First-principles data

Within HSE06, an ordinary near-interface As–As bond in Al2O3/In0.5Ga0.5As(001) (As-terminated substrate) (1.2 Å into the In0.5Ga0.5As from interface 1, the upper As-terminated (001) face of In0.5Ga0.5As against Al2O3, total charge 0, reaction: among the atoms of As-As + NH3, a step that breaks As-Al, O-Al and N-H and forms As-H) (remark: one path at one site in one model; a more direct path may be much lower; not checked against measurements) is found to have an energy at the top of the minimum-energy path relative to the unreacted neutral site and isolated NH3 of 1.20 eV.
Within r²SCAN+rVV10, an O vacancy near the interface of monoclinic HfO2(001) on amorphous SiO2 (2.2 Å into the amorphous SiO2 from interface 1, total charge 0, reaction: among the atoms of Si-Si + NH3, a step that breaks Si-Si and N-H and forms Hf-O, Hf-N, Hf-O, Si-O and Si-H) (remark: one path at one site in one model; a more direct path may be much lower; not checked against measurements) is found to have an energy at the top of the minimum-energy path relative to the unreacted neutral site and isolated NH3 of 0.08 eV.